| crystal | space group | system | method | remark | surface formation energy [J m-2] |
|---|---|---|---|---|---|
| RuRh4 | R-3m, No. 166 | (10-11) surface plane, 9.2 Å film | r²SCAN+SOC | - | 2.71 |
| Sc3AgAl3Ge2 | P-62m, No. 189 | (10-10) surface plane, 17.5 Å film | PBEsol | - | 1.28 |
| Mg5Zr4 | I4/mmm, No. 139 | (110) surface plane, 13.9 Å film | PBEsol | - | 1.92 |
| W5Cr | C2/m | (100) surface, 9.3 Å film | MS-B86bl | doubtful: it includes the strain energy of another functional's geometry | 3.94 |
| MoRu6Al5 | Immm, No. 71 | (001) surface plane, 6.3 Å film | PBEsol | - | 2.51 |
| AuAg3 | C2/m, No. 12 | (010) surface plane, 4.3 Å film | PET-OMat-S (machine-learned potential) | - | 0.89 |
| Rh2Cu2Zn3 | R-3m, No. 166 | (0001) surface plane, 6.0 Å film | r²SCAN+SOC | - | 1.56 |
| TaCo4Al5 | P4/mmm, No. 123 | (110) surface plane, 8.0 Å film | vdW-DF-cx | doubtful: it includes the strain energy of another functional's geometry | 2.53 |